DFT results

InSiTe3 [P-31m, trigonal], free-standing 2D crystal, 2-layer-thick film by vdW-DF2 → VBM depth below vacuum 5.60 eV
(010) RbSb surface [P2_1/c, monoclinic], 10.7 Å thick layer by WC → VBM depth below vacuum 2.57 eV
(010) ScBi3O6 surface [P2_1/c, monoclinic], 12.3 Å thick layer by LDA (remark: doubtful: the cell may not be fully relaxed) → VBM depth below vacuum 5.86 eV
(11-20) GaSiO3 surface [P-31m, trigonal], 9.4 Å thick layer by TASK → VBM depth below vacuum 7.70 eV
(110) CdHgTe2 surface [I-42d, tetragonal], 6.9 Å thick layer by r²SCAN → VBM depth below vacuum 5.28 eV
(100) SrB2C2 surface [P4/mbm, tetragonal], 10.8 Å thick layer by HSE06 → VBM depth below vacuum 4.34 eV
(10-11) A-type La2O3 surface, 8.9 Å thick layer by HSE06 → VBM depth below vacuum 2.96 eV
(100) NaSr3Sb2H surface [Immm, orthorhombic], 4.7 Å thick layer by HSE06 → VBM depth below vacuum 2.81 eV
(11-20) Ba2TlPCl2 surface [P-6m2, hexagonal], 8.9 Å thick layer by PBE0@PBE → VBM depth below vacuum 3.60 eV
CaBiO2Cl [P21/m], (110) surface, 10.2 Å film by LDA → VBM depth below vacuum 6.55 eV
SrSiAs2, (110) slab, approximately 10 Å thick, indexed in the ordered unit cell, with Bi on the outermost As sites by HSE06 → VBM depth below vacuum 4.65 eV
(100) In3Al2P3As2 surface [Imm2, orthorhombic], 8.2 Å thick layer by r²SCAN → VBM depth below vacuum 5.34 eV
(110) full-Heusler Sr2AuBi surface, 8.3 Å thick layer by HSE12s → VBM depth below vacuum 3.15 eV
(010) CsSnSb surface [C2/m, monoclinic], 8.9 Å thick layer by HISS → VBM depth below vacuum 3.85 eV
SnPO3F [P21/c], sheet, 1 layer by TASK → VBM depth below vacuum 6.98 eV
half-Heusler TiNiGe [F-43m], (110) surface, 9.9 Å film by HSE06 → VBM depth below vacuum 4.34 eV
(110) MgZnTe2 surface [I-42d, tetragonal], 20.0 Å thick layer by GGA-PBEsol → VBM depth below vacuum 5.49 eV
(100) Cs2GeF2Cl4 surface [I4/mmm, tetragonal], 3.5 Å thick layer by LDA → VBM depth below vacuum 6.51 eV
LiCaGaF6 [P312], (11-20) surface, 5.1 Å film by r2SCAN+D3(BJ)-ATM+SOC → VBM depth below vacuum 8.66 eV
V2O5 [C2/m], sheet, 2 layers by r2SCAN+D3(BJ) → VBM depth below vacuum 9.10 eV
(010) BaSnO3 surface [C2/c, monoclinic], 10.4 Å thick layer by mBEEF → VBM depth below vacuum 4.50 eV; vs experiment: BaSnO3 (Pm-3m): ionisation energy = 7.01 eV
(110) Ga2GeTe surface [I-42d, tetragonal], 8.4 Å thick layer by HISS → VBM depth below vacuum 5.17 eV
(010) GaAl4As2Sb3 surface [Cm, monoclinic], 8.4 Å thick layer by r²SCAN → VBM depth below vacuum 5.23 eV
YClBr2 [C2/m, monoclinic], free-standing 2D crystal, 3-layer-thick film by r2SCAN+D3(BJ) → VBM depth below vacuum 7.81 eV